Formula & Case & Functional & Remark & Result \\
\hline
clean Cu(100) & ordered monolayer of the thiol C6HF5S (R-SH → RS* + ½ H2, R = pentafluorophenyl), coverage 3.94 molecules nm⁻², 2 per surface cell & optB88-vdW on rev-vdW-DF2 geometries & not checked against measurements; without the metal adatoms that real thiolates bind & energy change per molecule on reaction of the gas with the uncoated surface (negative if energy is released) -1.93 eV \\
bare tetragonal SrTiO3(001), SrO-ended & ordered monolayer of the thiol C18H38S (R-SH → RS* + H*, R = octadecyl, H* on a surface anion), 3.3 molecules per nm², 1 per cell & r2SCAN+rVV10 on rev-vdW-DF2 geometries & not checked against measurements & energy change per molecule on reaction of the gas with the uncoated surface (negative if energy is released) -2.92 eV \\
bare RuAl(110) & ordered monolayer of the carboxylic acid C11H5F17O2 (R-COOH → RCOO* + ½ H2, R = 1H,1H,2H,2H-perfluorodecyl), 2.66 molecules per nm², 1 per cell & r2SCAN+rVV10 on rev-vdW-DF2 geometries & not checked against measurements; r2SCAN+rVV10's magnetism here may be an artefact & energy change per molecule on reaction of the gas with the uncoated surface (negative if energy is released) -2.22 eV; substrate work function before coating 4.81 eV \\
clean Ni(111) & ordered monolayer of the carboxylic acid C3H6O2 (R-COOH → RCOO* + ½ H2, R = ethyl), coverage 3.85 molecules nm⁻², 1 per surface cell & rev-vdW-DF2 & not checked against measurements & energy change per molecule on reaction of the gas with the uncoated surface (negative if energy is released) -0.97 eV; energy change per unit area on reaction of the gas with the uncoated surface (negative if energy is released) -3.7 eV/nm²; substrate work function before coating 5.37 eV \\
clean rutile TiO$_2$ (110) surface & ordered monolayer of the thiol C6HF5S (R-SH → RS* + H*, R = pentafluorophenyl, H* on a surface anion), coverage 2.09 molecules nm⁻², 2 per surface cell & BEEF-vdW on rev-vdW-DF2 geometries & not checked against measurements; sensitive to the slab's thickness & energy change per molecule on reaction of the gas with the uncoated surface (negative if energy is released) -0.85 eV \\
clean Mo(110) & ordered monolayer of the carboxylic acid C8H8O2 (R-COOH → RCOO* + ½ H2, R = benzyl), coverage 3.58 molecules nm⁻², 1 per surface cell & r2SCAN+rVV10 on rev-vdW-DF2 geometries & not checked against measurements; a carboxylate has bent over, and binds through its carbon too & energy change per molecule on reaction of the gas with the uncoated surface (negative if energy is released) -2.93 eV \\
clean Ag(111) & ordered monolayer of the carboxylic acid C12H24O2 (R-COOH → RCOO* + ½ H2, R = undecyl), coverage 5.56 molecules nm⁻², 2 per surface cell & BEEF-vdW on rev-vdW-DF2 geometries & not checked against measurements & energy change per molecule on reaction of the gas with the uncoated surface (negative if energy is released) -0.52 eV; substrate work function before coating 4.65 eV \\
bare rutile GeO2(110) & ordered monolayer of the amine C6H7N (R-NH2 → RNH2*, R = phenyl), 3.74 molecules per nm², 2 per cell & r2SCAN+rVV10 on rev-vdW-DF2 geometries & not checked against measurements; sensitive to the slab's thickness; not every molecule is bonded to the surface & energy change per molecule on reaction of the gas with the uncoated surface (negative if energy is released) -1.83 eV \\
Si(111), with one OH on each top Si atom & ordered monolayer of the silanetriol C10H7F17O3Si (O-H* + R-Si(OH)3 → O-Si(OH)2R* + H2O, R = 1H,1H,2H,2H-perfluorodecyl), coverage 2.23 molecules nm⁻², 2 per surface cell & r2SCAN+rVV10 on rev-vdW-DF2 geometries & not checked against measurements; the silanes aren't cross-linked & energy change per molecule on reaction of the gas with the uncoated surface (negative if energy is released) -1.78 eV \\
bare (100) surface of MgO & ordered monolayer of the thiol C4H10S (R-SH → RS* + H*, R = butyl, H* on a surface anion), coverage 4.55 molecules nm⁻², 2 per surface cell & r2SCAN+rVV10 on rev-vdW-DF2 geometries & not checked against measurements; protons moved, so the layer isn't quite the equation's product & energy change per molecule on reaction of the gas with the uncoated surface (negative if energy is released) -0.91 eV \\
bare Pt(111) & ordered monolayer of the phosphonic acid C7H9O3P (R-PO(OH)2 → RPO3H* + ½ H2, R = benzyl), 3.75 molecules per nm², 1 per cell & BEEF-vdW on rev-vdW-DF2 geometries & not checked against measurements; includes a rearrangement of the surface & energy change per molecule on reaction of the gas with the uncoated surface (negative if energy is released) -0.55 eV \\
clean Rh(111) & ordered monolayer of the alcohol C8H18O (R-OH → RO* + ½ H2, R = octyl), coverage 5.36 molecules nm⁻², 1 per surface cell & optB88-vdW on rev-vdW-DF2 geometries & not checked against measurements & energy change per molecule on reaction of the gas with the uncoated surface (negative if energy is released) -1.12 eV \\
bare Ir(111) & ordered monolayer of the carboxylic acid C5H10O2 (R-COOH → RCOO* + ½ H2, R = butyl), 4.49 molecules per nm², 2 per cell & rev-vdW-DF2 & not checked against measurements; a thicker slab probably binds a little more strongly & energy change per molecule on reaction of the gas with the uncoated surface (negative if energy is released) -1.04 eV; energy change per unit area on reaction of the gas with the uncoated surface (negative if energy is released) -4.7 eV/nm² \\
clean Al(111) & ordered monolayer of the sulfonic acid C4H10O3S (R-SO3H → RSO3* + ½ H2, R = butyl), coverage 3.63 molecules nm⁻², 1 per surface cell & rev-vdW-DF2 & not checked against measurements; a thicker slab binds a little more weakly & energy change per molecule on reaction of the gas with the uncoated surface (negative if energy is released) -2.41 eV; energy change per unit area on reaction of the gas with the uncoated surface (negative if energy is released) -8.8 eV/nm² \\
bare AlN(10-10) & ordered monolayer of the carboxylic acid C12H24O2 (R-COOH → RCOO* + H*, R = undecyl, H* on a surface anion), 3.24 molecules per nm², 1 per cell & r2SCAN+rVV10 on rev-vdW-DF2 geometries & not checked against measurements & energy change per molecule on reaction of the gas with the uncoated surface (negative if energy is released) -5.62 eV \\
bare (100) surface of ZrN & ordered monolayer of the amine C6H7N (R-NH2 → RNH2*, R = phenyl), coverage 3.82 molecules nm⁻², 2 per surface cell & optB88-vdW on rev-vdW-DF2 geometries & not checked against measurements & energy change per molecule on reaction of the gas with the uncoated surface (negative if energy is released) -1.40 eV \\